Q: What does GGA-PBEsol give for Zn4SnGeSi2N8 (space group P1)?
A: The density is 5.712 g/cm³, the mean distance to the nearest neighbour is 1.858 Å, the lattice constant a is 5.180 Å, the lattice constant b is 5.430 Å, the lattice constant c is 6.419 Å and the mean distance from Ge to its 4 nearest neighbours is 1.866 Å.

Task: estimate the GGA-PBEsol result for ordered PbZr0.5Ti0.5O3 (space group Fm-3m, no. 225).
Answer: highest zone-centre vibration of the computed cell 821.5 cm⁻¹

Q: What does PET-OMAD-S (machine-learned potential) give for Sb_Ge (4-fold site) in GeN4Si2 (space group R3m, no. 160) (1 of 4 replaced)?
A: The substitution energy is 2.78 eV.

Task: estimate the PET-OMat-S (machine-learned potential) result for the (001) facet of palladium ditelluride (space group Pa-3, no. 205) (slab thickness = 6.6 Å).
Answer: surface energy 0.20 J/m²

Q: What does MACE-MPA-0 (machine-learned potential) give for the (100) facet of Ge2Ru2Th (space group I4/mmm, no. 139) (slab thickness = 6.4 Å)?
A: The surface energy is 1.62 J/m².

Q: What does GGA-PBE give for PtRu (space group P4/mmm, no. 123)?
A: The density of states within about 0.4 eV of the Fermi level is 1.323 states/eV per atom, the Drude plasma energy (mean over directions) is 8.908 eV, the Drude plasma energy (in the basal plane) is 8.665 eV, the Drude plasma energy (along c) is 9.376 eV, the resistivity times mean free path, ρλ (mean over directions) is 3.751 10⁻¹⁶ Ω m² and the resistivity times mean free path, ρλ (in the basal plane) is 3.952 10⁻¹⁶ Ω m².

Q: What does GGA-PBE give for a (10-10) film of CdSe (about 8 Å thick, with Te for the outermost Se)?
A: The mean distance to the nearest neighbour is 2.691 Å, the height between the outermost atoms is 6.240 Å and the distance from a replaced site to the nearest atom of the rest of the film is 2.726 Å.

Q: What does CHGNet 0.3.0 (machine-learned potential) give for ordered Hf0.25Ti0.75O2 (space group Immm, no. 71)?
A: The volume is 11.2 Å³ per atom.

Task: estimate the HSE06@PBE result for the (0001) surface of alpha-Ga2O3 (space group R-3c) (6.7 Å film).
Answer: computed band gap 4.72 eV
Experiment gives bulk Ga2O3 (α, corundum, R-3c) a band gap of 5.1 eV.

Q: What does LDA give for ordered BaI1.75Cl0.25 (space group Pm, no. 6) (remark: doubtful)?
A: The hole mass (harmonic mean over directions) is 0.925 m_e.

Task: estimate the GGA-PBEsol result for the (10-10) facet of hcp aluminum (space group P6_3/mmc, no. 194) (slab thickness = 7.4 Å).
Answer: surface energy 0.95 J/m²
In the lab, Al (Fm-3m) shows a mean surface energy of 1.14 J/m² (in ultra high vacuum or helium).

Task: estimate the GGA-PBE result for ordered BeSe0.5S0.5 (space group P-4m2, no. 115).
Answer: volume 15.9 Å³ per atom

Q: What does r²SCAN give for ordered Hf0.5Zr0.5NbO4 (space group Pm, no. 6)?
A: The computed band gap is 0.00 eV.

Q: What does GGA-PBE give for the (100) facet of Al2As2GaSb (space group I-4m2, no. 119) (slab thickness = 8.4 Å)?
A: The electron affinity is 4.05 eV.

Q: What does GGA-PBE give for the (010) surface of InGa3As4 (space group Cm) (6.1 Å film)?
A: The ionization potential is 5.20 eV.

Task: estimate the LDA result for the (010) facet of ordered In0.5Al0.5P0.25As0.75 (space group Cm, no. 8) (slab thickness = 4.1 Å) (remark: doubtful: it includes the strain energy of another functional's geometry).
Answer: surface energy 0.66 J/m²

Q: What does r²SCAN give for SSeW (space group R3m, no. 160)?
A: The hole mass (harmonic mean over directions) is 0.677 m_e.

Q: What does GGA-PBE give for LuNaO2 (space group I4_1/amd, no. 141)?
A: The volume is 12.7 Å³ per atom.

Task: estimate the GGA-PBE result for a neutral O vacancy (2-fold site) in BaTiSi3O9 (space group P-6c2) (28-atom cell).
Answer: mean outward shift of the defect site's first shell of neighbours -0.190 Å and largest shift of a host atom 0.224 Å

Q: What does GGA-PBE give for a two-dimensional crystal of HfS5SeSn2?
A: The electron affinity is 5.59 eV.

Q: What does LDA give for the (110) facet of InLi2Pd (space group F-43m, no. 216) (slab thickness = 8.9 Å)?
A: The density of states within about 0.2 eV of the Fermi level is 0.480 states/eV per atom.

Q: What does GGA-PBEsol give for AsGa3O12P2 (space group C2, no. 5)?
A: The volume is 13.2 Å³ per atom.

Q: What does HSE06@PBE give for the (010) surface of cotunnite-type CaH2 (space group Pnma) (7.1 Å film)?
A: The ionization potential is 5.18 eV.

Q: What does r²SCAN give for the (100) facet of InN3ScY (space group C2/m, no. 12) (slab thickness = 14.7 Å)?
A: The mean distance to the nearest neighbour is 2.213 Å, the distance between the film's outermost nuclei is 13.12 Å and the shortest distance between two atoms is 2.065 Å.

Task: estimate the HSE06 result for neutral As_Sb in ordered In0.5Al0.5As0.5Sb0.5 (space group R3m, no. 160) (28-atom supercell).
Answer: computed widest gap near the Fermi level 0.731 eV and computed gap between filled and empty levels 0.731 eV

Task: estimate the r²SCAN result for Se_C in C2Mo3N2Ti (space group P-3m1, no. 164) (1 of 8 replaced).
Answer: density of states within about 0.4 eV of the Fermi level 0.343 states/eV per atom

Task: estimate the LDA result for MnGe (space group P213).
Answer: volume 12.1 Å³ per atom

Q: What does GGA-PBEsol give for a neutral Nb vacancy in YNbO4 (space group P2/c) (24-atom cell)?
A: The mean outward shift of the defect site's first shell of neighbours is 0.238 Å and the largest shift of a host atom is 0.641 Å.

Task: estimate the GGA-PBE result for ordered AlAs0.25P0.75 (space group P-43m, no. 215).
Answer: hole mass (harmonic mean over directions) 0.313 m_e, shear modulus (Hill average) 45.24 GPa, Young's modulus (Hill average) 113.9 GPa, highest zone-centre vibration of the computed cell 414.5 cm⁻¹, energy of mixing from AlP and AlAs in the F-43m structure 6.193 meV/atom and Poisson's ratio (Hill average) 0.259

Q: What does HSEsol give for a two-dimensional crystal of ordered W0.5Mo0.5Se2 (space group C2/m, no. 12) (2L)?
A: The electron affinity is 3.80 eV.

Q: What does PBE+D3 give for the (110) facet of 3C-silicon carbide (space group F-43m, no. 216) (H-capped slab of thickness 6.2 Å)?
A: The ionization potential is 5.16 eV.

Task: estimate the GGA-PBE result for the (11-20) surface of WC-type MoN (space group P-6m2) (4.3 Å film).
Answer: density of states within about 0.2 eV of the Fermi level 0.758 states/eV per atom